DFT results

polar orthorhombic (Pca21) Hf<sub>0.5</sub>Zr<sub>0.5</sub>O<sub>2</sub> with Ti on 6.25% of the cation sites, (111) film, +1% biaxial strain, one Hf<sub>15</sub>Zr<sub>15</sub>Ti<sub>2</sub>O<sub>64</sub> SQS, lowest-barrier unconstrained switching path found, 32 f.u.; r²SCAN+rVV10; volume per cation site (at the transition state) 33.53 Å³; calculated band gap (at the transition state) 3.68 eV
zinc-blende Si<sub>0.5</sub>Ge<sub>0.5</sub>, Co<sub>Si</sub>, ordered phase of the alloy, minimum-energy defect configuration at each q; HSE06 (remark: not checked against measurements); transition level above valence band (-1/-2) 0.59 eV; pressure coefficient of the transition level's height above the valence band (-1/-2) 9 meV/GPa; pressure coefficient of the transition level's depth below the conduction band (-1/-2) -27 meV/GPa
surface decomposition of CH<sub>3</sub>CH<sub>2</sub>CH<sub>2</sub>CH* to CH<sub>3</sub>CH<sub>2</sub>CH<sub>2</sub>C* + H* on the Si termination of Mo<sub>3</sub>Si(110); r²SCAN+rVV10//rev-vdW-DF2 (remark: not checked against measurements); reaction energy (each species adsorbed separately) 0.24 eV
oxygen-vacancy–nitrogen complex near the interface of an amorphous Al<sub>2</sub>O<sub>3</sub> film on amorphous InGaZnO<sub>4</sub>, in the amorphous Al<sub>2</sub>O<sub>3</sub>, 5.1 Å away from interface 1; HSE06 (remark: one site in one model; shallow levels aren't counted); stable charge with the Fermi level at the VBM of amorphous InGaZnO4 1 e; stable charge with the Fermi level at the CBM of amorphous InGaZnO4 -1 e
non-crystalline In–Ga–Zn oxide with [In]:[Ga]:[Zn] = 2:1:3, O atom (bonded to 1 In and 3 Zn; 2.88 Å from the defect) at an O vacancy (charge +2; the missing O was bonded to 2 In and 1 Zn; nearest metals Zn at 2.1 Å, In at 2.2 Å, In at 2.3 Å, In at 3.3 Å and Zn at 3.5 Å); r2SCAN (remark: such values missed their lab check; a learned potential made the glass; the sign means little, as η is near 1); quadrupole coupling C_Q of ¹⁷O 2.38 MHz; field-gradient asymmetry η 0.94
tetragonal Co<sub>2</sub>Si<sub>2</sub>Y (space group I4/mmm); PBEsol (remark: not checked against measurements); Fermi surface area summed over both spins 22.2 Å⁻²; mean Fermi velocity 4.42 ×10⁵ m/s; density of states at the Fermi level 0.525 states/(eV atom)
supported Pt_6 cluster on bare MgO(100), no chemical reaction with the support; rev-vdW-DF2 (remark: the same calculation in r2SCAN+rVV10 missed its lab check; the flat form isn't level); energy of the heaped or upright form less the flat-lying form -2.06 eV
non-crystalline In–Ga–Zn oxide with [In]:[Ga]:[Zn] = 1:3:6, Zn atom (bonded to 4 O; 3.69 Å from the defect) at an O vacancy holding two H (charge +2; as one H on metal and a hydroxyl; the missing O was bonded to 1 In, 1 Ga and 2 Zn; nearest metals Ga at 1.9 Å, Zn at 2.0 Å, Zn at 2.2 Å, In at 3.1 Å and Ga at 3.5 Å); LAK on r²SCAN geometries (remark: such values missed their lab check; a learned potential made the glass); quadrupole coupling C_Q of ⁶⁷Zn 18.5 MHz
AlMe2Cl adsorbed on amorphous HfO2 with 6.7 OH per nm², coverage 0.84 per nm², intact; rev-vdW-DF2//r²SCAN+rVV10 (remark: not checked against measurements; one small patch, and a learned potential made the glass); adsorption energy (against half a free [AlMe2Cl]2 molecule) -1.24 eV
β-Si<sub>3</sub>N<sub>4</sub>(0001) with 6.0 × 10¹⁴ OH/cm² and 6.0 × 10¹⁴ NH/cm², etch step (*N)2(*NH)Si(OH) + HF(g) → (*N)(*NH)SiF(OH) + *NH (HF breaking the Si-N back bond (to *N)), 1.50 nm² slab model; r²SCAN+rVV10 (remark: the surface is metastable, as it has a lower form); length of the new Si-F bond in the product 1.61 Å; length of the new N-H bond in the product 1.02 Å
amorphous TiO2 with 4.1 OH per nm², reaction O-H* + MoO2(acac)2 → O-MoO2(acac)* + Hacac (MoO2(acac)2 = bis(acetylacetonato)dioxomolybdenum), 1.46 nm² cell, gas at 10 Pa; transition-state theory on r²SCAN+rVV10 (remark: not checked against measurements; a lower, reacted state exists; one patch of a glass that a learned potential made; with estimated vibrations); Arrhenius activation energy of desorption of the gaseous product (250 °C) 0.86 eV; log10 of the prefactor of desorption of the gaseous product in s⁻¹ (250 °C) 17.9; log10 of the rate constant of desorption of the gaseous product in s⁻¹ (250 °C) 9.6
gas-phase dissociation GaF3(thf) → GaF2(thf) + F, thf: tetrahydrofuran; r²SCAN-D4//ωB97X-D3(BJ) (remark: not checked against measurements); bond dissociation energy at 0 K 5.51 eV
N on O's site in amorphous InGaZnO4 of low density (4.75 g/cm³), at an O site originally bonded to Ga at 1.86 Å, Ga at 1.89 Å, In at 2.23 Å; r2SCAN (remark: a learned potential made the glass; not checked against measurements, and a related check on crystals missed; one site in one model); reaction energy of filling the O vacancy (negative if favourable) (from ½N2, charge 0 when empty and -1 when filled, Fermi level at the conduction band minimum) -0.34 eV; reaction energy of filling the O vacancy (negative if favourable) (from ½N2, charge +2 when empty and -1 when filled, Fermi level at the conduction band minimum) -0.47 eV
rutile TiO<sub>2</sub> with 2 Al_Ti and 1 V_O per 16-f.u. cell, lowest arrangement found, (101) film strained 50% of the way to the lattice of SnO2, space group P1, the ideal rutile cell's axes, single domain at 0 K and fixed strain; r²SCAN+rVV10 with PBEsol's Born charges and ε∞ (remark: this method missed its lab check; the rutile cell can't hold a distortion that may lower it; for one orientation of the dopants; seems to include a switch that may be irreversible; the cell is polar, so this may be a frozen ferroelectric's response; undoped rutile TiO2 comes out much too soft); permittivity between fields of ±1 MV/cm (normal to the film) 211; polarization induced by 1 MV/cm (normal to the film, in the stiffer sense) 9.50 μC/cm²; energy density stored at 1 MV/cm (normal to the film, in the stiffer sense) 4.37 J/cm³
amorphous SiC:H dielectric whose H atomic fraction is 42% (represented by Si<sub>40</sub>C<sub>44</sub>H<sub>60</sub>), reaction Si-CH3 + H2O → Si-OH + CH4 of one molecule with one Si-CH3 bond, at one 1.88 Å bond picked for a low transition state, with the attacked Si bonded to 2 C and 2 Si, and the leaving C to 3 H and 1 Si at angles of 108°, 109° and 114° to the bond; r²SCAN+rVV10 (remark: the glass is a bond-switching model); zero-point correction to the energy of the molecule beside the bond before it reacts (relative to the free gas and the empty glass) 0.05 eV; zero-point correction to the transition-state energy (relative to the free gas and the empty glass) -0.05 eV; zero-point correction to the reaction energy (from the free gas and the empty glass, with the by-product removed to the gas) 0.01 eV
4H-CSi (space group P6<sub>3</sub>mc), Cu<sub>Si</sub>, at the h site of Si, total magnetic moment 2 μ_B for q = +1 and 3 μ_B for q = 0; DD-r²SCAN (remark: the spin is unsure); transition level above valence band (+1/0) 0.18 eV; transition level below conduction band (+1/0) 3.32 eV